Simulation summary

We ran HSE06 on the copper nickel manganese oxide CuNiMnO$_{4}$ [Imma] (remark: without scattering by spins, k-mesh untested) and found that its κ$_{ph}$(300 K) along a from HSE06 Boltzmann transport calculations is 3.52 W/(m·K), its BTE-calculated LTC along the b axis at 300 K using HSE06 is 8.31 W/(m·K), its c-axis lattice thermal conductivity at 300 K from the Boltzmann transport equation with HSE06 is 4.82 W/(m·K), its mean phonon thermal conductivity κ$_{ph}$ at 300 K for isotopically pure material (Boltzmann transport, HSE06) is 5.58 W/(m·K) and its BTE-calculated κ$_{latt}$ in the direction of easiest heat flow at 300 K (DFT-HSE06) is 8.31 W/(m·K).

We ran Boltzmann equation in r2SCAN on Ba$_{4}$In$_{2}$Te$_{2}$Se$_{5}$ [Imm2] (temperature: 300) and found that its average κ$_{L}$ at 300 K (BTE, r2SCAN) is 0.93 W/(m·K), its r2SCAN BTE phonon thermal conductivity κ$_{ph}$ in the direction of poorest heat conduction at 300 K is 0.65 W/(m·K), its κ$_{L}$ anisotropy (max/min) at 300 K from the r²SCAN phonon BTE is 2.24, its r2SCAN BTE mode-averaged phonon linewidth normalized by frequency at 300 K is 2.66 % and its off-diagonal share of the lattice thermal conductivity at 300 K from r2SCAN Boltzmann transport is 9.40 %.

When Sc2GaGe [Amm2] is calculated with phonons alone in r2SCAN, at 300 K, the electron mean free path λ at 300 K (r2SCAN, with any SOC correction) is 6.1 nm and the ρ$_{ph}$(300 K) from r2SCAN with any SOC correction is 27.70 uOhm cm.

We ran r2SCAN on SrSn3S4 [Pm] and found that its ρ is 4.65 g/cm3, its E$_{hull}$ (compound itself excluded from the hull) is 36 meV/atom and its E$_{coh}$ per atom is 3.87 eV atom⁻¹.

We ran r2SCAN+rVV10 on the cesium mercury iodide Cs$_{2}$Hg$_{3}$I$_{8}$ [Cm] and found that its shear modulus is 5 GPa and its Young's modulus E is 12 GPa.

We ran r2SCAN on the (111) face of niobium chromium silicide Nb$_{4}$CrSi$_{3}$ [I4/mcm] and found that its electron work function is 4.24 eV.

When the Fe-Ni compound Fe$_{5}$Ni$_{4}$ [I4/mmm] is calculated with r2SCAN, the highest magnetic moment on any atom is 3.00 Bohr magnetons, the saturation magnetization is 1.95 T, the absolute DOS spin polarization at E$_{F}$ is 32 % and the magnetic energy difference ΔE = E$_{other}$ − E$_{FM}$ (lowest-energy other order) is 103 meV per magnetic atom.

We ran r2SCAN on the Ba-Tl compound BaTl$_{2}$ [P6$_{3}$/mmc] (spin-restricted) and found that its ρ is 8.73 g/cm3, its E$_{coh}$ per atom is 2.58 eV atom⁻¹ and its DOS at E$_{F}$ is 0.117 per eV per atom.